Simulation summary

With GGA-PBEsol, we obtain for $\mathrm{Co_{Ir}}$ in intermetallic Fe$_3$Ir in R-3m (1 in 8) a lattice parameter a of 8.127 Å, a lattice parameter c of 2.543 Å, a mean dopant–neighbour distance over the 8 closest atoms of 2.455 Å and an atomic volume change ΔΩ/Ω$_0$ of -1.450 %.
With r²SCAN, we obtain for a (11-20) film of NbInS2 (about 8 Å thick, with V for the outermost Nb) an E$_{vac}$ − E$_F$ of 4.5 eV.
Calculations on a free-standing 2D crystal of GeSeTe in P2$_1$/m (1 layer) with r²SCAN+rVV10 yield an electron affinity of 4.4 eV.
Calculations on HfZrNi2Au in Cmmm with PET-OMat-S (machine-learned potential) yield an E$_f$ of -0.6 eV per atom.
Calculations on an intermetallic PdAuSnBi(11-20) slab in P3m1 (4.3 Å film) with r²SCAN yield a N(E) within ~0.2 eV of E$_F$ of 0.495 states/eV per atom.
Calculations on $\mathrm{Zn_{Co}}$ in intermetallic Sc$_2$Co$_3$Pt in R-3m (16.7% Zn) with TASK yield a N(E) within ~0.4 eV of E$_F$ of 0.676 states/eV per atom, a DOS spin polarization near E$_F$ of -34.16 %, a net μ$_{spin}$ per cell of 4.958 Bohr magnetons and a largest local magnetic moment (spin contribution) of 1.674 Bohr magnetons.
With rVV10, we obtain for a neutral Li interstitial in Sc2GeSe4 in R3m (28-atom cell) a N(E) within ~0.4 eV of E$_F$ of 0.225 states/eV per atom.
Calculations on $\mathrm{Ge_{P}}$ (site 2 of 6) in ordered W$_{0.25}$Mo$_{0.75}$P$_{1.5}$As$_{0.5}$ in Cm (1 in 18) with GGA-PBEsol yield an energy of substitution of 1.1 eV.